r2SCAN on HSE06 geometries predicts that Sr on Hf's site next to a vacancy of O in HfZrO4 in Pc (polar orthorhombic phase, Hf and Zr in alternate (001) planes, charge +1, spin 1/2, on the O site with 2 Hf and 1 Zr at a mean 2.11 Å, about C1 symmetry, nucleus: Zr with 7 O at 2.07 to 2.26 Å, 2.07 Å from the atom with the most spin) (remark: this charge is never the stable one; the isotropic part lacks core polarization; in a test radical the isotropic part was over 25% off the all-electron value) has an axial ⁹¹Zr hyperfine coupling b (A∥ = a + 2b) of -0.75 MHz.
PBEsol on HSE06 geometries gives a Zr$_{\mathrm{Hf}}$-C$_{\mathrm{O}}$ pair in monoclinic hafnia (charge -1, spin 1/2, on the O site with 4 Hf at a mean 2.20 Å, about C1 symmetry, nucleus: Zr with 6 O at 2.06 to 2.30 Å and 1 C at 2.18 Å, part of the defect, 2.18 Å from the atom with the most spin) (remark: this charge is never the stable one; the isotropic part lacks core polarization) an axial ⁹¹Zr hyperfine coupling b (A∥ = a + 2b) of -8.19 MHz.
r2SCAN on HSE06 geometries gives a Hf$_{\mathrm{Zr}}$-Cl$_{\mathrm{O}}$ pair in monoclinic zirconium dioxide in P2$_1$/c (charge 0, spin 1/2, on the O site with 3 Zr at a mean 2.09 Å, about C1 symmetry, nucleus: Zr with 7 O at 2.06 to 2.29 Å, 3.12 Å from the atom with the most spin) (remark: hardly checked against measurements for such a metal; the orbital term is left out, and may be large; the isotropic part lacks core polarization; in a test radical the isotropic part was over 25% off the all-electron value) an axial ⁹¹Zr hyperfine coupling b (A∥ = a + 2b) of -6.34 MHz.
r2SCAN on HSE06 geometries gives a Zr$_{\mathrm{Ga}}$ center in gallium(III) phosphide (charge -1, spin 1, about Td symmetry, nucleus: Zr with 4 P at 2.51 to 2.52 Å, part of the defect and with the most spin) (remark: hardly checked against measurements for such a metal; the orbital term is left out, and may be large; the isotropic part lacks core polarization; in a test radical the isotropic part was over 25% off the all-electron value) an axial ⁹¹Zr hyperfine coupling b (A∥ = a + 2b) of 0.00 MHz.
PBEsol on HSE06 geometries predicts that a V$_{\mathrm{Zr}}$-P$_{\mathrm{Si}}$ pair in zircon (ZrSiO$_4$) (charge 0, spin 1/2, about C1 symmetry, nucleus: Zr with 8 O at 2.12 to 2.28 Å, 4.22 Å from the atom with the most spin) (remark: this charge is never the stable one; the isotropic part lacks core polarization) has an axial ⁹¹Zr hyperfine coupling b (A∥ = a + 2b) of -0.20 MHz.
DD-PBE0 on HSE06 geometries predicts that a V$_{\mathrm{O}}$-Zr$_{\mathrm{La}}$ pair in hexagonal lanthana in P$\bar{3}$m1 (charge 0, spin 1/2, on the O site with 4 La at a mean 2.39 Å, about Cs symmetry, nucleus: Zr with 4 O at 2.06 to 2.24 Å, part of the defect and with the most spin) (remark: hardly checked against measurements for such a metal; this charge is never the stable one; the isotropic part lacks core polarization) has an axial ⁹¹Zr hyperfine coupling b (A∥ = a + 2b) of -4.44 MHz.
r2SCAN on HSE06 geometries predicts that a Zr$_{\mathrm{Si}}$-Al$_{\mathrm{Si}}$ pair in α-quartz silicon dioxide (charge 0, spin 1/2, about C1 symmetry, nucleus: Zr with 4 O at 1.90 to 2.03 Å, part of the defect, 2.03 Å from the atom with the most spin) (remark: HSE06, which gave the structure, may spread the hole too far; the isotropic part lacks core polarization; in a test radical the isotropic part was over 25% off the all-electron value) has an axial ⁹¹Zr hyperfine coupling b (A∥ = a + 2b) of -6.09 MHz.
r2SCAN on HSE06 geometries gives Zr on In's site next to a vacancy of In in bixbyite In2O3 in Ia-3 (charge -1, spin 1/2, on the In site with 6 O at a mean 2.18 Å and the In site with 6 O at a mean 2.19 Å, about C1 symmetry, nucleus: Zr with 6 O at 1.97 to 2.26 Å, part of the defect, 5.37 Å from the atom with the most spin) (remark: this charge is never the stable one; the isotropic part lacks core polarization; in a test radical the isotropic part was over 25% off the all-electron value) an axial ⁹¹Zr hyperfine coupling b (A∥ = a + 2b) of -0.04 MHz.
PBEsol on HSE06 geometries predicts that Zr on Al's site in wurtzite AlN in P63mc (charge -1, spin 1, about C3v symmetry, nucleus: Zr with 5 N at 2.14 to 2.66 Å, part of the defect and with the most spin) (remark: hardly checked against measurements for such a metal; the orbital term is left out, and may be large; the isotropic part lacks core polarization) has an axial ⁹¹Zr hyperfine coupling b (A∥ = a + 2b) of -6.67 MHz.